HfVO4 (space group I41md) | r2SCAN+U | volume scaling exponent of the magnetic moment: 0.89 | K: 172 GPa
MgIr2O6 (space group P321) | r2SCAN | volume scaling exponent of the magnetic moment: 3.14 | K: 226 GPa
Y2FeGe4 (space group Amm2) | r2SCAN | volume scaling exponent of the magnetic moment: 1.24 | K: 81.3 GPa
Mn5Si3 (space group I4/mcm) | r2SCAN | volume scaling exponent of the magnetic moment: 1.08 | K: 120 GPa
VCr3As4 (space group P2/m) | r2SCAN | volume scaling exponent of the magnetic moment: 0.85 | K: 105 GPa
Ba2LaCrO6 (space group C2/m) | r2SCAN+U | volume scaling exponent of the magnetic moment: 0.71 | K: 133 GPa
filled skutterudite LaFe4As12 (space group Im-3) | r2SCAN | volume scaling exponent of the magnetic moment: 3.71 | K: 125 GPa
Sc2BiTe (space group R3m) | r2SCAN+rVV10 | volume scaling exponent of the magnetic moment: 1.78 | K: 64.5 GPa
MnGaAlSe4 (space group I-4) | r2SCAN+rVV10 | volume scaling exponent of the magnetic moment: 0.06 | K: 41.7 GPa
VPd3Cu2 (space group P4/mmm) | r2SCAN | volume scaling exponent of the magnetic moment: 1.74 | K: 169 GPa
MnRuIrSi (space group F-43m) | r2SCAN | volume scaling exponent of the magnetic moment: 0.43 | K: 260 GPa
Ca4Ti4O11 (space group P1) | r2SCAN+U | volume scaling exponent of the magnetic moment: 0.35 | K: 154 GPa
LaMnRhGe2 (space group I-4m2) | r2SCAN | volume scaling exponent of the magnetic moment: 0.56 | K: 107 GPa
Sr2MnCrO6 (space group Fm-3m) | r2SCAN+U | volume scaling exponent of the magnetic moment: 0.68 | K: 188 GPa
Ca2MgNi16 (space group R3m) | r2SCAN | volume scaling exponent of the magnetic moment: 1.02 | K: 146 GPa
La4InSb2 (space group I-42d) | r2SCAN+rVV10 | volume scaling exponent of the magnetic moment: 9.13 | K: 52.3 GPa